{"formula": "Y3ScGa4O12", "sg": "Pm", "case": "keeping the Y3ScAl4O12 lattice", "xc": "DFT (r2SCAN)", "isotropic shear modulus μ (Hill approximation) [GPa]": 111.4, "VRH Young's modulus [GPa]": 294.8, "ν_H": 0.323, "longitudinal wave speed c_L in a polycrystal [km/s]": 8.094, "transverse elastic wave velocity in the polycrystal [km/s]": 4.136}
{"formula": "Hf4IrRhCo2", "sg": "Amm2", "xc": "MACE-MPA-0 (machine-learned potential)", "isotropic shear modulus μ (Hill approximation) [GPa]": 49.45, "VRH Young's modulus [GPa]": 134.8, "ν_H": 0.363, "longitudinal wave speed c_L in a polycrystal [km/s]": 4.096, "transverse elastic wave velocity in the polycrystal [km/s]": 1.901, "Debye temperature derived from elastic moduli [K]": 247.4}